Computed values

rMS-RPBEl run on tetragonal Ni5Cu(101) surface (P4/mmm), 4.8 Å thin film finished: magnetic moment = 0.62 μB per atom
r2SCAN run on orthorhombic Ti2MnPd3Cd2 (Fmmm) (remark: doubtful) finished: magnetic moment = 0.09 μB per atom
GAM run on FeSO4 (Pmn21) (remark: not the ground state) finished: magnetic moment = 0.67 μB per atom
r2SCAN run on rhombohedral CrNbCN(11-20) surface (R3m), 6.1 Å thin film finished: magnetic moment = 0.76 μB per atom
TM run on Cr4SnS8 (F-43m), (110) surface, 10.6 Å film finished: magnetic moment = 0.82 μB per atom
TM run on tetragonal CaMnSb2(101) surface (P4/nmm), 4.0 Å thin film (remark: not the ground state) finished: magnetic moment = 0.91 μB per atom
PBEsol run on VMnAl2 (F-43m), (110) surface, 16.6 Å film finished: magnetic moment = 0.10 μB per atom
PBEsol run on orthorhombic Sc2MnRh3(010) surface (Cmmm), 6.6 Å thin film finished: magnetic moment = 0.65 μB per atom
WC run on MoCr3Rh4 (I4/mmm), (100) surface, 9.3 Å film (remark: not the ground state; doubtful) finished: magnetic moment = 0.29 μB per atom
HISS run on BaVSn2F8 (P-1) finished: magnetic moment = 0.25 μB per atom
LDA run on MnGeO3 (C2/c), (001) surface, 7.7 Å film (remark: not the ground state) finished: magnetic moment = 1.00 μB per atom
HISS run on tetragonal CaCoF4 (I41/a) finished: magnetic moment = 0.50 μB per atom
r2SCAN run on orthorhombic Pt3Ni4(010) surface (Immm), 3.6 Å thin film finished: magnetic moment = 0.73 μB per atom
r2SCAN run on cubic FeNi2O4 (Fd-3m) (remark: doubtful: two programs disagree under PBEsol) finished: magnetic moment = 1.14 μB per atom
PBEsol run on tetragonal Mn4Co3Ni(110) surface (P4/mmm), 8.0 Å thin film finished: magnetic moment = 1.99 μB per atom
BEEF-vdW run on tetragonal Co2Ni(001) surface (I41/amd), 10.3 Å thin film finished: magnetic moment = 1.37 μB per atom
rev-vdW-DF2 run on Cu3Au-type Mn3Sb finished: magnetic moment = 2.29 μB per atom
PBEsol run on ThCo2P2 (P4/nmm) finished: magnetic moment = 0.11 μB per atom
HSE06 run on Cu3Au-type Ni3In(311) surface, 4.4 Å thin film finished: magnetic moment = 0.66 μB per atom
HSE12s run on Fe2Co (I4/mmm), (110) surface, 4.0 Å film (remark: doubtful: the cells may be in different spin or electronic states, so their differences needn't come from the stated change) finished: magnetic moment = 2.88 μB per atom
r2SCAN run on MnGe4Se5, thin film exposing the (100) face, around 9 Å in thickness finished: magnetic moment = 0.50 μB per atom
optB88-vdW run on tetragonal VIr2(001) surface (I41/amd), 17.3 Å thin film finished: magnetic moment = 0.08 μB per atom
PBEsol run on tetragonal Ta2VO6(100) surface (P42/mnm), 4.8 Å thin film (remark: not the ground state) finished: magnetic moment = 0.33 μB per atom
r²SCAN+rVV10 run on orthorhombic MnPt3Cu(001) surface (Cmcm), 5.8 Å thin film (remark: not the ground state) finished: magnetic moment = 0.96 μB per atom
r2SCAN run on Fe2SiGe (P21) finished: magnetic moment = 0.60 μB per atom; vs measured: FeSi0.5Ge0.5 (alloy, cubic FeSi type, P213): saturation moment per atom = 0.1 μB (polycrystal, 5 K, spontaneous moment, SQUID magnetometry)
WC run on FeCo5Ni2 (I4/mmm), (100) surface, 5.2 Å film finished: magnetic moment = 1.65 μB per atom
optPBE-vdW run on hexagonal RuCo3 (P-6m2) finished: magnetic moment = 0.97 μB per atom
HSEsol run on tetragonal CaCoMnGe2(100) surface (I-4m2), 3.9 Å thin film finished: magnetic moment = 1.20 μB per atom
rVV10 run on orthorhombic VSe5 (Cmcm), nanosheet, 1 layer thick finished: magnetic moment = 0.16 μB per atom
PBEsol run on tetragonal Fe2CoPd3(110) surface (P4/mmm), 11.2 Å thin film finished: magnetic moment = 1.50 μB per atom
HSE06 run on hexagonal GdCd2(11-20) surface (P6/mmm), 7.4 Å thin film finished: magnetic moment = 2.82 μB per atom
r²SCAN+rVV10 run on tetragonal FeNiZn2(110) surface (P4/mmm), 3.7 Å thin film finished: magnetic moment = 0.65 μB per atom